gaseous CF2BrCF2Br, name: 1,2-dibromotetrafluoroethane
functional: CCSD(T)//ωB97X-D3(BJ)
remark: not checked against measurements
electron affinity E(optimized neutral) − E(optimized anion): 1.17 eV
anion vertical electron detachment energy (VEDE): 2.81 eV

the gas-phase dissociative ionization e⁻ + GeH3Br → GeH3⁺ + Br + 2 e⁻
functional: PBE0-D3(BJ)//ωB97X-D3(BJ)
remark: not checked against measurements
Eth (thermochemical, 0 K): 11.51 eV

perovskite CaHfO3, (111) film at +2% biaxial strain, space group P21/c, pseudocubic axes a ≤ b ≤ c, single domain at 0 K and fixed strain
functional: LDA
remark: not checked against measurements
effective dielectric constant perpendicular to the film plane over a ±1 MV/cm field range: 32.3
induced out-of-plane polarisation at a field of 1 MV/cm: 2.77 μC/cm2
out-of-plane Wst at 1 MV/cm: 1.39 J/cm³

the Σ25 (534)[11-2] symmetric tilt grain boundary in bcc W
functional: r2SCAN
remark: not checked against measurements
work of separation from the relaxed surface energies of the pristine crystal: 5.29 J/m²
perfect-crystal cleavage energy for the planes of the boundary: 7.85 J/m²

zinc-blende BAs, substitutional Ta impurity at the B site (Ta_B), with the pure elements as reservoirs
functional: rev-vdW-DF2 with HSE06 band edges
remark: not checked against measurements
formation energy with the Fermi level at midgap: 4.73 eV
thermodynamically stable charge state at EF = E_VBM + Eg/2: 0.00 e

amorphous InGaZnO4 (cooled at 3 K/ps), O atom (bonded to 1 In, 2 Ga and 1 Zn; 2.79 Å from the defect) at an O vacancy holding one H (charge +1; as H on metal; the missing O was bonded to 1 In, 1 Ga and 2 Zn; nearest metals Ga at 1.9 Å, Zn at 2.1 Å, Zn at 2.5 Å, In at 2.6 Å and Ga at 3.5 Å)
functional: r2SCAN
remark: not checked against measurements; a learned potential made the glass; without the cell's charged background, about 0.2 eV higher per unit of positive charge; with the core hole its sign may differ
initial-state O 1s core-level binding energy shift relative to the O average in the defect-free film: 0.47 eV
initial-state contribution to the O 1s binding energy shift, referenced to the same atom with no defect present: 0.12 eV

reaction MoO2F2(g) + 2 NH3(g) → Mo(s) + N2(g) + 2 H2O(g) + 2 HF(g)
functional: ωB97M-V with measured sublimation enthalpies
remark: this method missed its lab check
enthalpy of reaction at 298 K: -0.01 eV

3R-MoS2 in R3m, substitutional Ni impurity at the Mo site (Ni_Mo)
functional: DD-RSH-CAM
shortest Ni–S bond length, q = 0: 2.35 Å
distance of the Ni atom from the lattice site, charge 0: 0.35 Å
shortest Ni–S bond length, q = -1: 2.41 Å
distance of the Ni atom from the lattice site, charge -1: 0.10 Å
shortest Ni–S bond length, q = -2: 2.34 Å
distance of the Ni atom from the lattice site, charge -2: 0.33 Å